First-principles data

| Compound | Case | Functional | Remark | ΔBE(O 1s) vs. defect-free bulk [eV] | Initial-state contribution to the O 1s core-level shift relative to the perfect crystal [eV] | Final-state term of the O 1s CLS (referenced to the defect-free bulk) [eV] |
|---|---|---|---|---|---|---|
| argutite (GeO₂) | (As_Ge–As_Ge) defect complex, charge 0, atom: O with 2 As at 1.77 to 2.14 Å and 1 Ge at 1.89 Å, 1.8 Å from the defect | r2SCAN ΔSCF | such values missed their lab check | -0.47 | -0.15 | -0.32 |